compound; space group; system; theory; lowest optical phonon at the zone centre (negative if imaginary) [cm⁻¹]
Pb3SnSTe3; R3m; -1% strain applied along the [0001] axis; GGA-PBEsol; 35.01
SrCaNBr; R-3m; -; PET-OMAD-S+D3(BJ) (machine-learned potential); 58.30
Hg6ZnS2Se5; R3m; in the Cd6ZnS2Se5 lattice; PET-OMAD-S (machine-learned potential); 12.35
NiRhPt4Al6; I4/mmm; -; GGA-PBEsol; 38.53
AuSn2; R-3m; -; r²SCAN; 89.18
CaAuZn2Si; I4mm; -; HSE; 89.16
ScInGaAl; Pmmm; -; GGA-PBEsol; 109.1
BaMoO4; Cmcm; -; DFT-LDA; 17.34
La5Ag; P4/mmm; +2% (110) biaxial strain; HSE; 39.26
V6PtIn; Pm-3; -; GGA-PBEsol; 115.5
ScIr3Al2; P4/mmm; -; PET-MAD-S 1.6 (machine-learned potential); 87.10
Ba4Ge3O10; I4/mmm; -0.75% strain applied along the [110] axis; rigid-ion Morse (force field); 61.86
Na2Fe2OSe2; I4/mmm; -; GGA-PBEsol; -55.39
Au2Cu2SnBi; I4mm; -; HSE; 34.20
L12 NbRh3; -; -3% (111) biaxial strain; GGA-PBEsol; 145.2
NbPt2Se3Te3; P3m1; -; r²SCAN+D3(BJ); 22.57